First-principles data

r²SCAN gives Sr2BaO3 in Immm a formation energy per atom of -2.88 eV per atom.